DFT results

1. FeIr (P-6m2, No. 187): DFT (r2SCAN) G 124 GPa, E 320 GPa
2. Rb16CoFe15F48 (Fmmm, No. 69): r2SCAN+U G 32 GPa, E 84 GPa
3. ZrP (Fm-3m): DFT (r2SCAN) G 84 GPa, E 210 GPa
4. CaLaN4 (P4/mmm, No. 123): DFT (r2SCAN) G 37 GPa, E 100 GPa
5. C15 CaPt2: r2SCAN+rVV10 G 68 GPa, E 178 GPa
6. Lu2RhTl (P4/mmm, No. 123): r2SCAN+rVV10 G 30 GPa, E 80 GPa
7. La2RhAl4Si2 (I4/mmm, No. 139): DFT (r2SCAN) G 57 GPa, E 141 GPa
8. CaTi2O4 (Cmcm, No. 63): DFT (PBEsol) G 103 GPa, E 263 GPa
9. Ca3Ga2O6 (P21/c, No. 14): DFT (PBEsol) G 34 GPa, E 90 GPa
10. La3Pt4Zn7 (Immm): DFT (r2SCAN) G 24 GPa, E 65 GPa
11. Sr3SnCl8 (I4/mmm, No. 139): DFT (r2SCAN) G 14 GPa, E 37 GPa
12. SrNb8O14 (Pbam, No. 55): DFT (r2SCAN) G 108 GPa, E 272 GPa
13. Sc3VO6 (Ia-3, No. 206): DFT (r2SCAN) G 86 GPa, E 223 GPa
14. Pd3Te8 (R-3): r2SCAN+rVV10 G 31 GPa, E 81 GPa
15. Ta2PdSe6 (C2/m, No. 12): r2SCAN+rVV10 G 21 GPa, E 55 GPa
16. RuSi4P4 (P1): DFT (r2SCAN) G 96 GPa, E 231 GPa
17. ZnGeO3 (zinc metagermanate) (C2/c, No. 15): DFT (r2SCAN) G 49 GPa, E 127 GPa
18. HfTiP (Pnma): DFT (r2SCAN) G 101 GPa, E 252 GPa
19. CuTi5Nb18O36 (P1, No. 1): r2SCAN+U G 58 GPa, E 155 GPa
20. GaRuO4 (I41md): DFT (r2SCAN) G 93 GPa, E 246 GPa
21. CaIn2O4 (calcium indate) (Fd-3m, No. 227): DFT (r2SCAN) G 41 GPa, E 112 GPa
22. TcCuAl2 (P4/mmm, No. 123): DFT (r2SCAN) G 107 GPa, E 266 GPa
23. Ca2NiWO6 (P21/c, No. 14): r2SCAN+U+rVV10 G 81 GPa, E 209 GPa
24. Ni2Ir (Cmcm, No. 63): r2SCAN+rVV10 G 116 GPa, E 301 GPa
25. dolomite-type SrSn(BO3)2: r2SCAN+rVV10 G 53 GPa, E 140 GPa
26. Ba19In9N9 (C2/m, No. 12): DFT (r2SCAN) G 12 GPa, E 30 GPa
27. YAgSi (P-62m, No. 189): DFT (r2SCAN) G 59 GPa, E 147 GPa
28. ZrAgZn (P4/nmm): DFT (r2SCAN) G 21 GPa, E 58 GPa
29. Ag2Al2Se3S (C2, No. 5): DFT (r2SCAN) G 18 GPa, E 49 GPa
30. AgHg2GaS4 (I-42m, No. 121): r2SCAN+rVV10 G 15 GPa, E 42 GPa
31. AgTe2 (C2/m): r2SCAN+rVV10 G 16 GPa, E 43 GPa
32. CuAu-I Ga0.5Al0.5As: r2SCAN+rVV10 G 46 GPa, E 115 GPa